First-principles data

1. MnFe(101) slab [P4/mmm, #123], t_film = 11.9 Å: PBEsol (remark: doubtful) work function 5.16 eV
2. rhodium germanide(001) slab [Pnma, #62], t_film = 9.7 Å: PBEsol work function 4.63 eV
3. orthorhombic PtSi [Pnma], (010) surface, 7.2 Å film: LDA work function 4.99 eV; vs observed: PtSi (Pnma): work function 4.97 eV
4. NiCu [C2/m], (100) surface, 4.0 Å film: PBEsol work function 5.12 eV
5. NiAuCu2In2(11-20) slab [P3m1, #156], t_film = 6.6 Å: PBEsol work function 4.58 eV
6. In3PAsSb, (100) thin film, film thickness ca. 9 Å, Miller indices {100} in the underlying tetragonal lattice, N substitution at the outermost As positions: PBE work function 4.74 eV
7. RhIrO4(100) slab [Cmmm, #65], t_film = 9.6 Å: PBE work function 6.31 eV
8. TaSnSe4 [P2/m, #10], two-dimensional crystal, 2 layers thick: r2SCAN+rVV10 work function 5.47 eV
9. NiAg, (110) thin film, ~8 Å thick, outermost Ag replaced by Li: vdW-DF2 work function 3.09 eV
10. carbon [Fmmm, #69], two-dimensional crystal, 4 layers thick: HSE06 work function 4.27 eV; vs observed: C (graphene): work function 4.92 eV (monolayer, single layer, CVD-grown, wet-transferred, KPFM)
11. Ta2NbC3(010) slab [Immm, #71], t_film = 4.4 Å: PBE work function 3.46 eV
12. NiSi, (001) film, about 8 Å thick, with Ti for the outermost Ni: PW91 work function 3.78 eV